Computed values

Calculations on a (001)-oriented tetragonal Zn₁₃Rb₂Se₁₄ surface (P4̄m2, No. 115) with r2SCAN+rVV10 yield an ionization energy of 1.12 eV.